Calculated properties

transition-state theory on r2SCAN+rVV10 predicts that one adsorbed Rh atom on an W(100) substrate (remark: this method missed its lab check on barriers; the slab's magnetism may be an artefact; the prefactor is assumed, and may be tenfold off) has a rate per path of exchange with a surface atom (25 °C) of 3.9e-14 s⁻¹, a rate per path of exchange with a surface atom (100 °C) of 5.7e-09 s⁻¹, a rate per path of exchange with a surface atom (250 °C) of 0.0044 s⁻¹ and a rate per path of exchange with a surface atom (400 °C) of 8.0 s⁻¹.
transition-state theory on RPBE with r2SCAN+rVV10's prefactor predicts that an isolated Al adatom on Ag(111) under 1.5% biaxial tensile strain (remark: not checked against measurements; the prefactor is assumed, and may be tenfold off) has a rate per path of exchange with a surface atom (25 °C) of 8.6e+06 s⁻¹, a rate per path of exchange with a surface atom (100 °C) of 1.1e+08 s⁻¹, a rate per path of exchange with a surface atom (250 °C) of 2e+09 s⁻¹ and a rate per path of exchange with a surface atom (400 °C) of 9.8e+09 s⁻¹.
transition-state theory on RPBE with r2SCAN+rVV10's prefactor predicts that a single Al adatom on Cu(100) under 1.5% of biaxial compression (remark: not checked against measurements; the prefactor is assumed, and may be tenfold off) has a rate per path of exchange with a surface atom (25 °C) of 110 s⁻¹, a rate per path of exchange with a surface atom (100 °C) of 16000 s⁻¹, a rate per path of exchange with a surface atom (250 °C) of 4.7e+06 s⁻¹ and a rate per path of exchange with a surface atom (400 °C) of 1.1e+08 s⁻¹.
transition-state theory on RPBE with r2SCAN+rVV10's prefactor predicts that a single Co adatom on Mo(110) with Ag in a quarter of its top layer (remark: not checked against measurements; functionals disagree on its spin; the added element's arrangement is assumed; the prefactor is assumed, and may be tenfold off) has a rate per path of exchange with a surface atom (25 °C) of 2e-07 s⁻¹, a rate per path of exchange with a surface atom (100 °C) of 0.0015 s⁻¹, a rate per path of exchange with a surface atom (250 °C) of 38 s⁻¹ and a rate per path of exchange with a surface atom (400 °C) of 10000 s⁻¹.
transition-state theory on PBEsol predicts that a single Cu adatom on one layer of pseudomorphic Ru on Ta(110) (remark: not checked against measurements; the clean slab's structure differs between functionals; the added element's arrangement is assumed; the prefactor is assumed, and may be tenfold off) has a rate per path of exchange with a surface atom (25 °C) of 1400 s⁻¹, a rate per path of exchange with a surface atom (100 °C) of 160000 s⁻¹, a rate per path of exchange with a surface atom (250 °C) of 3.5e+07 s⁻¹ and a rate per path of exchange with a surface atom (400 °C) of 7.6e+08 s⁻¹.
transition-state theory on r2SCAN+rVV10 with PBEsol's prefactor predicts that one adsorbed W atom on an Ir(110) substrate (remark: this method missed its lab check on barriers; the program warned about an electronic state; the slab's magnetism may be an artefact; the prefactor is assumed, and may be tenfold off) has a rate per path of exchange with a surface atom (25 °C) of 0.0061 s⁻¹, a rate per path of exchange with a surface atom (100 °C) of 4.7 s⁻¹, a rate per path of exchange with a surface atom (250 °C) of 9300 s⁻¹ and a rate per path of exchange with a surface atom (400 °C) of 620000 s⁻¹.
transition-state theory on PBEsol with r2SCAN+rVV10's prefactor predicts that a single Au adatom on Al(100) (remark: the same calculation in r2SCAN+rVV10 missed its lab check on barriers; the prefactor is assumed, and may be tenfold off) has a rate per path of exchange with a surface atom (25 °C) of 1.3e+06 s⁻¹, a rate per path of exchange with a surface atom (100 °C) of 2.5e+07 s⁻¹, a rate per path of exchange with a surface atom (250 °C) of 7.2e+08 s⁻¹ and a rate per path of exchange with a surface atom (400 °C) of 4.6e+09 s⁻¹.
transition-state theory on RPBE gives one adsorbed W atom on an Fe(100) substrate (remark: the same calculation in r2SCAN+rVV10 missed its lab check on barriers; the prefactor is assumed, and may be tenfold off) a rate per path of exchange with a surface atom (25 °C) of 120000 s⁻¹, a rate per path of exchange with a surface atom (100 °C) of 3.1e+06 s⁻¹, a rate per path of exchange with a surface atom (250 °C) of 1.3e+08 s⁻¹ and a rate per path of exchange with a surface atom (400 °C) of 9.9e+08 s⁻¹.
transition-state theory on PBEsol with r2SCAN+rVV10's prefactor predicts that one adsorbed Zr atom on an Pt(100) substrate (remark: the same calculation in r2SCAN+rVV10 missed its lab check on barriers; the prefactor is assumed, and may be tenfold off) has a rate per path of exchange with a surface atom (25 °C) of 5.0 s⁻¹, a rate per path of exchange with a surface atom (100 °C) of 1200 s⁻¹, a rate per path of exchange with a surface atom (250 °C) of 580000 s⁻¹ and a rate per path of exchange with a surface atom (400 °C) of 1.8e+07 s⁻¹.
transition-state theory on RPBE gives a single Ni adatom on two layers of pseudomorphic Ni on Ru(0001) (remark: not checked against measurements; it's partly embedded in the top layer; the added element's arrangement is assumed; the prefactor is assumed, and may be tenfold off) a rate per path of exchange with a surface atom (25 °C) of 2.8e+10 s⁻¹, a rate per path of exchange with a surface atom (100 °C) of 1e+11 s⁻¹ and a rate per path of exchange with a surface atom (250 °C) of 5e+11 s⁻¹.
transition-state theory on RPBE with r2SCAN+rVV10's prefactor predicts that one adsorbed Si atom on an Rh(100) substrate (remark: the same calculation in r2SCAN+rVV10 missed its lab check on barriers; the prefactor is assumed, and may be tenfold off) has a rate per path of exchange with a surface atom (25 °C) of 0.12 s⁻¹, a rate per path of exchange with a surface atom (100 °C) of 72 s⁻¹, a rate per path of exchange with a surface atom (250 °C) of 110000 s⁻¹ and a rate per path of exchange with a surface atom (400 °C) of 6.2e+06 s⁻¹.